## tetragonal Cs2SnCl5Br (space group I4mm, #107)
PET-OMat-S+D3(BJ) (machine-learned potential) results
elastic stiffness coefficient c44: 7.50 GPa
VRH Poisson's ratio: 0.279
speed of sound (longitudinal, polycrystalline): 2.298 km/s
polycrystalline transverse sound velocity: 1.273 km/s
elastic Debye temperature θD: 132.3 K

## CaAg2 (space group Imma), -1.5% biaxial strain in the (010) plane
GGA-PBEsol results
electronic DOS in a window of about ±0.2 eV centered on the Fermi energy: 0.381 states/eV per atom
energy relative to the unstrained structure: 4.075 meV per atom
direction-averaged in-plane stress σip (positive for tension): -2.084 GPa